{"compound": "antiperovskite Sc₃BPb", "method": "DFT-LDA", "bulk modulus [GPa]": 89}